Computed values

crystal & symmetry & system & method & remark & result \\
\hline
triclinic AsF$_{6}$O$_{2}$P & P$\bar{1}$, triclinic & - & rVV10 & - & min. optical phonon freq. at Γ (imag. as negative) 39.80 1/cm \\
tetragonal intermetallic LaNiAl$_{3}$ & I4mm, tetragonal & - & optB88-vdW & - & min. optical phonon freq. at Γ (imag. as negative) 96.27 1/cm \\
rhombohedral ZnZrO$_{3}$ (zinc zirconium oxide) & R$\bar{3}$, rhombohedral & - & SevenNet-0 (machine-learned potential) & - & min. optical phonon freq. at Γ (imag. as negative) 110.0 1/cm \\
Ni3Ga & Pm-3m & - & HSE06 & - & min. optical phonon freq. at Γ (imag. as negative) 181.9 1/cm \\
tetragonal SrPbP (strontium lead phosphide) & P4/nmm, tetragonal & external pressure of 3 GPa & HSE06 & - & min. optical phonon freq. at Γ (imag. as negative) 42.07 1/cm \\
tetragonal La$_{3}$InO (lanthanum indium oxide) & P4/mmm, tetragonal & - & PBEsol & - & min. optical phonon freq. at Γ (imag. as negative) 68.57 1/cm; phonon-limited basal-plane resistivity at 300 K 30.46 uOhm cm; ρ$_{ph}$(300 K) along c 55.83 uOhm cm; electron-phonon mass enhancement parameter λ 0.605; electron MFP at 300 K 4.064 nm \\
rhombohedral intermetallic BaPdAgCd & R3m, rhombohedral & - & MACE-MPA-0 (machine-learned potential) & - & min. optical phonon freq. at Γ (imag. as negative) 50.96 1/cm \\
LaYNiCu & Amm2 & - & PBEsol & - & min. optical phonon freq. at Γ (imag. as negative) 94.29 1/cm; electron-phonon mass enhancement parameter λ 0.633; electron MFP at 300 K 2.906 nm \\
tetragonal As$_{2}$LuO$_{8}$Sc & I$\bar{4}$m2, tetragonal & +1.5% shear deformation between [001] and [100] & r2SCAN & - & min. optical phonon freq. at Γ (imag. as negative) 91.53 1/cm; average high-frequency dielectric constant 3.643; polarization-averaged long-wavelength refractive index 1.909 \\
tetragonal CaCdGe (calcium cadmium germanide) & P4/nmm, tetragonal & - & PET-MAD-S 1.6 (machine-learned potential) & - & min. optical phonon freq. at Γ (imag. as negative) 78.23 1/cm \\
tetragonal intermetallic LaTiNi$_{2}$Zn & I$\bar{4}$m2, tetragonal & - & SevenNet-l3i5 (machine-learned potential) & - & min. optical phonon freq. at Γ (imag. as negative) 85.14 1/cm \\
orthorhombic LaO$_{2}$ (lanthanum oxide) & Immm, orthorhombic & - & r2SCAN & - & min. optical phonon freq. at Γ (imag. as negative) 116.8 1/cm; orientation-averaged phonon thermal conductivity at 300 K 9.206 W/m·K; average lattice thermal conductivity of the isotopically pure crystal at 300 K 9.213 W/m·K \\
trigonal CSi$_{3}$Sn$_{4}$ & P3m1, trigonal & (0001) biaxial strain, ε = +0.75% & PBEsol & - & min. optical phonon freq. at Γ (imag. as negative) 42.17 1/cm \\
Co2Al2SnSi & Imma & - & PBEsol & - & min. optical phonon freq. at Γ (imag. as negative) 101.9 1/cm \\
tetragonal BeHg$_{4}$S$_{5}$ (beryllium mercury sulfide) & I$\bar{4}$, tetragonal & - & HSE06 & - & min. optical phonon freq. at Γ (imag. as negative) 32.91 1/cm \\
CaAlSnH & P3m1 & - & PBEsol & - & min. optical phonon freq. at Γ (imag. as negative) 129.1 1/cm \\
Li2TlPO4 & I-42m & - & HSEsol & - & min. optical phonon freq. at Γ (imag. as negative) 54.67 1/cm \\
cubic intermetallic HfIrCoAl & F$\bar{4}$3m, cubic & - & r2SCAN & - & min. optical phonon freq. at Γ (imag. as negative) 166.2 1/cm \\
wurtzite-derived N$_{3}$PZn$_{2}$ & - & (010) biaxial strain, ε = +1% & PBEsol & - & min. optical phonon freq. at Γ (imag. as negative) 127.3 1/cm; average high-frequency dielectric constant 5.495; polarization-averaged long-wavelength refractive index 2.344 \\
orthorhombic LaBiGa$_{2}$O$_{6}$ (lanthanum bismuth gallium oxide) & Imm2, orthorhombic & at the lattice parameters of LaBiAl$_{2}$O$_{6}$ & r2SCAN & - & min. optical phonon freq. at Γ (imag. as negative) 41.78 1/cm; average high-frequency dielectric constant 5.349; polarization-averaged long-wavelength refractive index 2.313 \\
monoclinic BiIn$_{2}$SbSe$_{4}$ & P2/m, monoclinic & +1.6% biaxial (001) strain at constant perpendicular cell length & PET-OMAD-S (machine-learned potential) & - & min. optical phonon freq. at Γ (imag. as negative) 26.62 1/cm \\
tetragonal Mn$_{3}$Ge (manganese germanide) & I4/mmm, tetragonal & (100) biaxial strain, ε = +1% & r2SCAN & not the ground state & min. optical phonon freq. at Γ (imag. as negative) 183.4 1/cm \\
rhombohedral Al$_{2}$NP & R3m, rhombohedral & (0001) biaxial strain, ε = -1.5% & r2SCAN & - & min. optical phonon freq. at Γ (imag. as negative) 159.3 1/cm \\
orthorhombic Al$_{4}$As$_{4}$GaP & Imm2, orthorhombic & external pressure of 6 GPa & PBEsol & - & min. optical phonon freq. at Γ (imag. as negative) 68.19 1/cm \\